GaInSSe (#156), isolated sheet, 2-layer; rVV10; mean electron effective mass 0.16 m_e
PtZr4Si (#124); DFT-PBEsol; bulk modulus 141 GPa
P4Se3S3 (#4); rev-vdW-DF2 (remark: doubtful: it relaxed to a cell whose proportions differ from the given one's by over 8%); mean electron effective mass 0.98 m_e
RuH (#225); DFT-PBEsol; density of states within about 0.2 eV of the Fermi level 0.560 states/eV per atom; mean Fermi velocity 6.119 10⁵ m/s
RhSc6As2 (10-10) (#189), 12.7 Å slab; DFT-r2SCAN; mean distance to the nearest neighbour 2.726 Å; distance between the film's outermost nuclei 11.12 Å; shortest distance between two atoms 2.571 Å
Mn4YSi2 (110) (#65), 14.7 Å slab; r2SCAN+rVV10 (remark: doubtful: it includes the strain energy of another functional's geometry); surface energy 2.85 J/m2
KLi2ScSb2 (C2/m); PET-OMat-S (machine-learned potential); volume 26.0 Å³/atom
Ta3Zr2Ge4 (100) (#14), 13.0 Å slab; DFT-HSE06; work function 4.58 eV
AlCoLa2O6 (#148); r2SCAN+rVV10 (remark: doubtful: the cells may be in different spin or electronic states, so their differences needn't come from the stated change); calculated widest gap near the Fermi level 1.782 eV
Ni2Cu4Pt (#2); DFT-PBEsol; density of states within about 0.4 eV of the Fermi level 0.896 states/eV per atom; energy of mixing from PtNi6 and PtCu6 in the R-3 structure 14.33 meV/atom
GeSiCSn (100) (#25), 5.4 Å slab; DFT-r2SCAN; work function 4.60 eV
MoCuO4-III, point defect H_O (next to 1 Cu and 2 Mo), with 12.5% hydrogen; DFT-HSE06 (remark: not the ground state; doubtful); calculated widest gap near the Fermi level 1.535 eV
NiCo2Fe (#99); MEAM (force field); elastic constant C44 88.35 GPa; Poisson's ratio (Hill average) 0.329; longitudinal speed of sound in a polycrystal 5.864 km/s; transverse speed of sound in a polycrystal 2.962 km/s; elastic Debye temperature 441.1 K
Mo7W5 (#10), neutral point defect V_W (site 4 of 4), 24 atoms/cell; DFT-r2SCAN; density of states within about 0.4 eV of the Fermi level 0.543 states/eV per atom
In3Y6O2 (101) (#139), 13.7 Å slab; DFT-r2SCAN; surface energy 1.05 J/m2
NbPtGe (Pnma), (010) surface, 5.9 Å film; DFT-r2SCAN; density of states within about 0.2 eV of the Fermi level 0.695 states/eV per atom